Simulation summary

Task: estimate the WC result for an Al-for-Si substitution (Al$_\text{Si}$) (next to 4 C) in Si$_{2}$CGe (P$\bar{4}$m2) (doped with 25% aluminum).
Answer: density of states within about 0.4 eV of the Fermi energy 0.151 states/eV per atom

Q: What does PBEsol give for the YCo$_{2}$Ge$_{2}$ (100) surface (I4/mmm) (slab thickness = 5.9 Å)?
A: The surface energy γ is 2.06 J m⁻².

Task: estimate the PBEsol result for MgSiO$_{3}$ (R32).
Answer: calculated largest spacing between adjacent energy levels near the Fermi level 4.720 eV and calculated E$_{LUMO}$ − E$_{HOMO}$ 4.720 eV
In experiments on MgSiO3 (enstatite, Pbca), the band gap is 8.8 eV (300 K, normal-incidence specular reflectance).

Q: What does PBEsol give for the SiTiN$_{2}$ (11$\bar{2}$0) surface (R$\bar{3}$m) (slab thickness = 8.3 Å)?
A: The WF is 4.23 eV.

Q: What does optB86b-vdW give for Si$_{6}$CGe$_{5}$ (P3m1)?
A: The density of states within about 0.4 eV of the Fermi energy is 0.083 states/eV per atom.

Task: estimate the SevenNet-0 (machine-learned potential) result for Ba$_{3}$ZnP$_{2}$S (P4/mmm).
Answer: atomic volume 34.0 Å3/atom

Task: estimate the HSE06+D3(BJ) result for the B3 MgO (110) surface (slab thickness = 6.5 Å).
Answer: calculated bandgap energy 4.39 eV
In experiments on bulk MgO (Fm-3m), the band gap is 7.6 eV.

Task: estimate the PBE result for Al$_{2}$Ga$_{4}$P$_{3}$As$_{3}$ (Cm).
Answer: conduction-band effective mass 0.17 m_0